Simulation summary

MgTi2C in R-3m / PBEsol (remark: without LO-TO splitting) / highest Γ-point phonon frequency: 655 1/cm
Sr2Zn3O5, slab model of the (010) surface, thickness t ≈ 8 Å (ordered-cell indices), Cd substitution at the outermost Zn sites / HSE06 / CBM depth below vacuum: 2.45 eV
WAs2 (tungsten diarsenide) in C2/m, vanadium-for-W substitution, 1 out of 12 / TM (remark: doubtful: it includes the strain energy of another functional's geometry) / substitution energy: -1.16 eV
Hf2Ta3VC6 in C2/m / r2SCAN+SOC / density of states N(E) averaged over approximately EF ± 0.4 eV: 0.304 states/eV per atom
ordered Mg0.4Zn0.6S0.2Se0.8 in P1 / PET-MAD-S 1.6 (machine-learned potential) / bulk modulus: 57 GPa
Y5Ru4Ga in P4/mmm / LDA (remark: doubtful) / density of states N(E) averaged over approximately EF ± 0.2 eV: 0.749 states/eV per atom
Nb (niobium metal), slab model of the (001) surface, approx. thickness 14 Å, Ta instead of the outermost Nb / LDA / E_vac − EF: 4.99 eV
Au4Ag3Bi in Pmma, neutral Ag monovacancy (V_Ag) (site 3 of 3), 32-atom cell, μi = μi(pure element) / r2SCAN+SOC (remark: doubtful: it includes the strain energy of another functional's geometry) / formation energy E_f: 0.24 eV
ScHfRhZn in F-43m, Fe-for-Rh substitution (Fe_Rh), 1 out of 8 / r2SCAN / cell length a: 6.528 Å / mean distance between the dopant and its 8 nearest neighbours: 2.777 Å / relative change in volume per atom: -0.805 %
BaMnO3 (barium manganite) in R3m, neutral Mn monovacancy (V_Mn) (site 3 of 3), 30-atom host supercell / r2SCAN / total magnetization of the cell: 5 μ_B / maximum spin magnetic moment on a single atom: 2.558 μ_B
La5CSe4 in I4, neutral La self-interstitial (La_i), 40-atom cell, μi = μi(pure element) / r2SCAN+SOC (remark: doubtful: it includes the strain energy of another functional's geometry) / formation energy E_f: 3.05 eV
Hg4N2ICl in P63/mmc / PET-OMat-S (machine-learned potential) / atomic volume: 28.8 Å³ per atom
Pd3PtTe6 in Cm / r2SCAN (remark: doubtful: it includes the strain energy of another functional's geometry) / enthalpy of mixing ΔH_mix from the R-3m end members Pt2Te3 and Pd2Te3: 14.42 meV/atom
Pd2AsTe in P21/c, Ge-for-As substitution (Ge_As), 1 out of 8 / r2SCAN / density of states N(E) averaged over approximately EF ± 0.4 eV: 0.444 states/eV per atom
NbPd2 in Immm, In-for-Pd substitution (In_Pd), 1 out of 18 / optB88-vdW (remark: doubtful: it includes the strain energy of another functional's geometry) / substitution energy: 0.63 eV
BaZn3Al4 in P4/mmm, Pb-for-Al substitution (Pb_Al), 1 out of 16 / SevenNet-0 (machine-learned potential) / substitution energy: 0.35 eV